Computed values

ScRhInAl4 (space group P4/mmm, No. 123) by r²SCAN -> elastic tensor component C11 210 GPa, elastic tensor component C12 44.7 GPa, elastic tensor component C13 59.4 GPa, elastic tensor component C33 195 GPa, elastic tensor component C44 58.7 GPa, elastic tensor component C66 50.3 GPa
Y4SnSbSe2 (space group P2/m) by r²SCAN+rVV10 -> elastic tensor component C11 122 GPa, elastic tensor component C12 37.4 GPa, elastic tensor component C13 46.4 GPa, elastic tensor component C22 120 GPa, elastic tensor component C23 49.7 GPa, elastic tensor component C33 111 GPa
K3Au5Pb (space group Imma, No. 74) by r²SCAN -> elastic tensor component C44 26.2 GPa, elastic tensor component C55 20.0 GPa, elastic tensor component C66 12.2 GPa
SrCu2Te2 (space group P-3m1, No. 164) by r²SCAN+rVV10 (remark: elastically unstable) -> elastic tensor component C11 96.8 GPa, elastic tensor component C12 40.4 GPa, elastic tensor component C13 34.1 GPa, elastic tensor component C33 93.0 GPa, elastic tensor component C44 -25.5 GPa, elastic tensor component C14 -6.0 GPa
Ti3Ni2Pd (space group P4/mmm, No. 123) by r²SCAN -> elastic tensor component C11 213 GPa, elastic tensor component C12 118 GPa, elastic tensor component C13 129 GPa, elastic tensor component C33 243 GPa, elastic tensor component C44 63.6 GPa, elastic tensor component C66 54.8 GPa
Y3Pt2Ga9 (space group Immm, No. 71) by r²SCAN -> elastic tensor component C44 73.0 GPa, elastic tensor component C55 82.7 GPa, elastic tensor component C66 39.8 GPa
CrRuP (space group Pnma, No. 62) by r²SCAN -> elastic tensor component C11 277 GPa, elastic tensor component C12 108 GPa, elastic tensor component C13 116 GPa, elastic tensor component C22 331 GPa, elastic tensor component C23 134 GPa, elastic tensor component C33 403 GPa
LiSrBi (space group Pnma) by r²SCAN+rVV10 -> elastic tensor component C44 34.0 GPa, elastic tensor component C55 26.3 GPa, elastic tensor component C66 30.2 GPa
LiReO4 (space group P-1, No. 2) by r²SCAN -> elastic tensor component C24 0.3 GPa, elastic tensor component C25 -0.6 GPa, elastic tensor component C26 1.9 GPa, elastic tensor component C34 3.8 GPa, elastic tensor component C35 -1.5 GPa, elastic tensor component C36 1.1 GPa
Ag3F (space group P2_1/m, No. 11) by r²SCAN -> elastic tensor component C46 -4.8 GPa
Mg2NiTa2O8 (space group C2/c, No. 15) by r²SCAN+U -> elastic tensor component C46 2.9 GPa
Ba2MnO3 (space group C2/c) by r²SCAN+U -> elastic tensor component C46 -2.1 GPa
AsP2O7 (space group P1, No. 1) by r²SCAN -> elastic tensor component C11 147 GPa, elastic tensor component C12 28.7 GPa, elastic tensor component C13 29.6 GPa, elastic tensor component C22 92.9 GPa, elastic tensor component C23 32.1 GPa, elastic tensor component C33 85.9 GPa
BaPt2Si2 (space group C2/c, No. 15) by r²SCAN -> elastic tensor component C44 59.3 GPa, elastic tensor component C55 39.7 GPa, elastic tensor component C66 53.1 GPa, elastic tensor component C15 9.5 GPa, elastic tensor component C25 7.3 GPa, elastic tensor component C35 9.1 GPa
C14H24F4N4Ti (space group P-1, No. 2) by r²SCAN+rVV10 -> elastic tensor component C11 33.0 GPa, elastic tensor component C12 13.5 GPa, elastic tensor component C13 9.9 GPa, elastic tensor component C22 27.9 GPa, elastic tensor component C23 7.6 GPa, elastic tensor component C33 21.7 GPa
ScZn11Al (space group C2/m) by r²SCAN -> elastic tensor component C11 143 GPa, elastic tensor component C12 59.5 GPa, elastic tensor component C13 64.3 GPa, elastic tensor component C22 169 GPa, elastic tensor component C23 69.4 GPa, elastic tensor component C33 168 GPa
Mg2GaO2(BO3) (space group Pbam, No. 55) by r²SCAN -> elastic tensor component C44 50.9 GPa, elastic tensor component C55 54.2 GPa, elastic tensor component C66 139 GPa
Bi4MgO8 (space group P1, No. 1) by r²SCAN -> elastic tensor component C44 53.1 GPa, elastic tensor component C55 20.8 GPa, elastic tensor component C66 40.4 GPa, elastic tensor component C14 -22.5 GPa, elastic tensor component C15 -14.8 GPa, elastic tensor component C16 3.5 GPa
sarcopside-type Mg3(PO4)2 by r²SCAN -> elastic tensor component C11 162 GPa, elastic tensor component C12 42.6 GPa, elastic tensor component C13 64.3 GPa, elastic tensor component C22 221 GPa, elastic tensor component C23 55.0 GPa, elastic tensor component C33 167 GPa
CaCuW2O8 (space group P-1, No. 2) by r²SCAN -> elastic tensor component C44 45.5 GPa, elastic tensor component C55 62.7 GPa, elastic tensor component C66 60.5 GPa, elastic tensor component C14 -13.0 GPa, elastic tensor component C15 -10.6 GPa, elastic tensor component C16 0.5 GPa
C20H30N2O6P2 (space group P-1, No. 2) by r²SCAN+rVV10 -> elastic tensor component C11 21.6 GPa, elastic tensor component C12 8.5 GPa, elastic tensor component C13 12.2 GPa, elastic tensor component C22 23.4 GPa, elastic tensor component C23 14.7 GPa, elastic tensor component C33 24.5 GPa
MnAu8Al2 (space group P-1, No. 2) by r²SCAN -> elastic tensor component C44 34.8 GPa, elastic tensor component C55 31.5 GPa, elastic tensor component C66 32.3 GPa, elastic tensor component C14 4.6 GPa, elastic tensor component C15 2.3 GPa, elastic tensor component C16 2.6 GPa
Ti8Ga4C3N (space group P-3m1) by r²SCAN -> elastic tensor component C11 324 GPa, elastic tensor component C12 74.5 GPa, elastic tensor component C13 76.2 GPa, elastic tensor component C33 296 GPa, elastic tensor component C44 119 GPa, elastic tensor component C14 -1.2 GPa
Ag5Sb (space group C2/m, No. 12) by r²SCAN -> elastic tensor component C11 118 GPa, elastic tensor component C12 77.6 GPa, elastic tensor component C13 68.9 GPa, elastic tensor component C22 105 GPa, elastic tensor component C23 73.7 GPa, elastic tensor component C33 133 GPa
AgPtSbS3 (space group P2_12_12_1, No. 19) by r²SCAN -> elastic tensor component C11 24.5 GPa, elastic tensor component C12 23.5 GPa, elastic tensor component C13 22.2 GPa, elastic tensor component C22 87.3 GPa, elastic tensor component C23 31.2 GPa, elastic tensor component C33 53.3 GPa
La2Ni2Al3 (space group C2/m, No. 12) by r²SCAN -> elastic tensor component C11 118 GPa, elastic tensor component C12 61.4 GPa, elastic tensor component C13 54.7 GPa, elastic tensor component C22 145 GPa, elastic tensor component C23 57.9 GPa, elastic tensor component C33 135 GPa
Ho(SeO3)Cl (space group Pnma, No. 62) by r²SCAN -> elastic tensor component C44 21.5 GPa, elastic tensor component C55 40.6 GPa, elastic tensor component C66 6.5 GPa
Y2CuAu3Al4 (space group P-4m2, No. 115) by r²SCAN -> elastic tensor component C11 165 GPa, elastic tensor component C12 66.1 GPa, elastic tensor component C13 95.5 GPa, elastic tensor component C33 156 GPa, elastic tensor component C44 39.8 GPa, elastic tensor component C66 36.7 GPa
Cr2FeRhN (space group Pmm2, No. 25) by r²SCAN -> elastic tensor component C11 339 GPa, elastic tensor component C12 94.6 GPa, elastic tensor component C13 92.0 GPa, elastic tensor component C22 292 GPa, elastic tensor component C23 95.7 GPa, elastic tensor component C33 342 GPa
HfTaFe (space group I4mm, No. 107) by r²SCAN -> elastic tensor component C11 296 GPa, elastic tensor component C12 86.4 GPa, elastic tensor component C13 110 GPa, elastic tensor component C33 242 GPa, elastic tensor component C44 76.5 GPa, elastic tensor component C66 51.1 GPa
CaS2O7 (space group P-1, No. 2) by r²SCAN -> elastic tensor component C24 -6.1 GPa, elastic tensor component C25 4.4 GPa, elastic tensor component C26 -6.2 GPa, elastic tensor component C34 -3.9 GPa, elastic tensor component C35 -1.2 GPa, elastic tensor component C36 -10.8 GPa
NiTeSe4 (space group C2/m) by r²SCAN+rVV10 -> elastic tensor component C44 22.1 GPa, elastic tensor component C55 9.3 GPa, elastic tensor component C66 5.8 GPa, elastic tensor component C15 0.9 GPa, elastic tensor component C25 -1.6 GPa, elastic tensor component C35 -5.6 GPa